Simulation summary

We ran PET-MAD-S 1.6 (machine-learned potential) on La5TiAl2C2 (I4/mmm) and found that its elastic-constant Debye temperature TD is 302.3 K.